Ba4In2O [P21/m], neutral O monovacancy, 28-atom cell, from the pure elements
functional: DFT (r2SCAN)
formation energy E_f: 5.7 eV

FrNa2P [Pmmn], neutral Fr monovacancy, 32-atom cell
functional: DD-RSH-CAM
remark: doubtful
theoretical largest spacing between adjacent energy levels near the Fermi level: 0.540 eV
theoretical highest occupied to lowest unoccupied eigenvalue gap: 0.540 eV

TaMoS4 [R3m], neutral interstitial H, 24-atom cell
functional: rVV10
density of states within about 0.4 eV of the Fermi energy: 0.257 states/eV per atom

ReMo2WB8 [Pm]
functional: PET-MAD-S 1.6 (machine-learned potential)
K0: 268 GPa

In4Ga2As5Sb [P2]
functional: hybrid DFT (HSE06)
theoretical largest spacing between adjacent energy levels near the Fermi level: 0.398 eV
theoretical highest occupied to lowest unoccupied eigenvalue gap: 0.398 eV

ordered Sr2.5Ca1.5NiS6 [R32]
functional: DFT (r2SCAN)
electron band mass: 0.51 m_0

WNi12Zn3 [P4/mmm]
functional: DFT (r2SCAN)
unit-cell edge length a: 3.555 Å
cell length c: 14.12 Å

CdAl2S3Se [P1]
functional: hybrid DFT (HSE06)
unit-cell edge length a: 5.636 Å
lattice constant b: 5.699 Å
cell length c: 6.473 Å

TiTa2Ru4Al, (110) surface slab, about 9 Å thick, with Ir for the outermost Al
functional: DFT (r2SCAN)
density of states within about 0.2 eV of the Fermi energy: 0.681 states/eV per atom

Sn2TiO4 [P42/mbc], P substituting for Sn, 1 in 8
functional: MS1
remark: doubtful: the cells may be in different spin or electronic states, so their differences needn't come from the stated change
total magnetization of the cell: 0.333 μ_B
largest on-site spin moment: 0.159 μ_B

ZrTiFe2 [P4/mmm], Nb substituting for Ti, 1 in 8
functional: DFT-PBEsol
density of states within about 0.4 eV of the Fermi energy: 0.745 states/eV per atom

CsTl4I5 [Immm]
functional: DFT-PBEsol
remark: doubtful
directional harmonic mean hole mass ⟨1/mh*⟩⁻¹: 0.579 m_0

USbTe(100) [P4/nmm], 6.4 Å film
functional: hybrid DFT (HSE06)
WF: 4.4 eV

RhPdCuIn [F-43m], Ag replacing Rh, 1 in 8
functional: DFT-PBEsol
remark: doubtful
substitution energy E_sub: 0.6 eV

SrHF [P4/nmm], (101) surface, 13.3 Å film
functional: DFT (r2SCAN)
E_vac − E_CBM: 1.4 eV

Ti3TaW4(100) [Cmm2], 7.9 Å film
functional: optB88-vdW
density of states within about 0.2 eV of the Fermi energy: 1.203 states/eV per atom

CaMg2AsSb [P3m1], neutral Mg monovacancy (4-fold site), 45-atom cell, from the pure elements
functional: r2SCAN+rVV10+SOC
remark: doubtful
formation energy E_f: 2.7 eV

HfWO4(100) [P4/nmm], 7.1 Å film
functional: r2SCAN+rVV10
remark: doubtful: the cells may differ in a second way, such as a distortion that only some of them made, so their differences needn't come from the stated change
WF: 3.6 eV

LaNiGa [P63/mmc]
functional: PET-OMat-S (machine-learned potential)
remark: doubtful: it relaxed to a cell whose proportions differ from the given one's by over 8%
heat of formation: -0.5 eV/atom

SrPdF6(11-20) [R-3m], 7.3 Å film
functional: r2SCAN+rVV10
E_vac − E_CBM: 6.5 eV

FeRh5Ga4(110) [P4/mmm], 4.2 Å film
functional: BEEF-vdW
remark: doubtful: it includes the strain energy of another functional's geometry
surface energy γ: 1.5 J m-2

Y5SbBi4 [Immm], neutral interstitial H, 30-atom cell, from the pure elements
functional: DFT (LDA)
remark: doubtful: it includes the strain energy of another functional's geometry
formation energy E_f: 0.6 eV

ordered Rb0.5K0.5ZnP(11-20) [P-3m1], 6.1 Å film
functional: HSE12
theoretical energy gap: 2.1 eV

Ba2Ga3Al4Ge [P-4m2], Cu replacing Ge, 1 in 4
functional: r2SCAN+rVV10
substitution energy E_sub: 0.4 eV

Ca2AuZn4Si3 [P-4m2]
functional: hybrid DFT (HSE06)
density of states within about 0.4 eV of the Fermi energy: 0.206 states/eV per atom

In3Te2S2 [P-1]
functional: DFT (r2SCAN)
average volume per atom: 27 A^3/atom

Fe2NiAs(110) [I-4], 12.9 Å film
functional: hybrid DFT (HSE06)
theoretical energy gap: 0.0 eV

ordered Cd0.2Zn0.8S0.8Se0.2(100) [I-4m2], 7.8 Å film
functional: MS-B86bl
E_vac − E_CBM: 3.5 eV

Hf2NbVN4 [Cm]
functional: rMS-RPBEl
remark: doubtful: it includes the strain energy of another functional's geometry
heat of formation: -1.3 eV/atom

La3Ag2Zn [P4/mmm], (110) surface, 7.9 Å film
functional: DFT-PBEsol
surface energy γ: 0.9 J m-2

Tl5BiTe4, (110) film, about 9 Å thick (on the ordered crystal's own axes)
functional: DFT-PBEsol
E_vac − E_CBM: 3.7 eV

ordered Ta0.5Nb0.5Mo2P3 [P-6m2], As replacing P (next to 3 Mo and 3 Ta), 1 in 18
functional: hybrid DFT (HSE06)
substitution energy E_sub: 0.9 eV